DFT results

We ran r2SCAN on orthorhombic intermetallic Y11Mg9Ag4 [Cmmm] and found that its mean Bader basin volume (Y) is 21.8 Å³, its mean Bader basin volume (Mg) is 25.9 Å³ and its mean Bader basin volume (Ag) is 39.9 Å³. We ran r2SCAN+rVV10 shifted to the HSE06 gap on trigonal sodium thallium protactinium chloride NaTlPaCl6 [P-31c] and found that its onset of direct absorption at 1 per μm is 4.71 eV, its computed onset above band gap is 1.30 eV, its onset of direct absorption at 10 per μm is 6.04 eV, its direct absorption at 589 nm is 0.00 per μm and its efficiency of an ideal solar cell 0.5 μm thick by direct absorption is 0.2 %. When triclinic RhP3O9 [P-1] is calculated with r2SCAN, the mean Bader basin volume (Rh) is 11.7 Å³, the mean Bader basin volume (P) is 2.9 Å³ and the mean Bader basin volume (O) is 15.7 Å³. We ran r2SCAN+rVV10 on monoclinic hafnium chloride HfCl2 [P21/m] and found that its computed least direct gap with spin-orbit coupling is 0.88 eV. When tetragonal intermetallic MgZr2In2 [P4/mbm] is calculated with r2SCAN, the electrons per atom (filled shells, Zr 4d) is 3.2, the band centre from the Fermi level (filled shells, Zr 4d) is -1.54 eV, the electrons per atom (filled shells, In 5s) is 1.2, the band centre from the Fermi level (filled shells, In 5s) is -6.18 eV, the electrons per atom (filled shells, In 5p) is 2.7 and the band centre from the Fermi level (filled shells, In 5p) is -2.42 eV. When Ra2Lu(BO3)2Cl [P21/m] is calculated with r2SCAN, the energy above hull is 0.0 meV/atom, the cohesive energy is 6.30 eV/atom, the density is 6.57 g/cm³ and the formation energy with spin-orbit coupling is -3.129 eV/atom. When cubic intermetallic LaAgZn2 [F-43m] is calculated with r2SCAN, the electrons per atom (filled shells, La 5d) is 3.2, the band centre from the Fermi level (filled shells, La 5d) is -1.89 eV, the electrons per atom (filled shells, La 4f) is 0.2, the band centre from the Fermi level (filled shells, La 4f) is -1.90 eV, the electrons per atom (filled shells, Ag 4d) is 9.7 and the band centre from the Fermi level (filled shells, Ag 4d) is -4.99 eV. We ran r2SCAN on Y4Co3Al16 [P4/mmm] and found that its mean Bader basin volume (Y) is 15.4 Å³, its mean Bader basin volume (Co) is 29.3 Å³ and its mean Bader basin volume (Al) is 15.6 Å³. When tetragonal intermetallic Mn5Ga2Al [I4/mmm] is calculated with r2SCAN, the resistivity times mean free path along worst axis is 24.6 ×10⁻¹⁶ Ω m². We ran r2SCAN on LaRh2O5 [Pnma] and found that its formation energy is -1.8 eV/atom. We ran r2SCAN on orthorhombic intermetallic VCr5 [Cmmm] and found that its volume is 13 Å³/atom. When CaYNi2In4 [Amm2] is calculated with r2SCAN, the electrons per atom (filled shells, In 5p) is 2.4 and the band centre from the Fermi level (filled shells, In 5p) is -2.77 eV.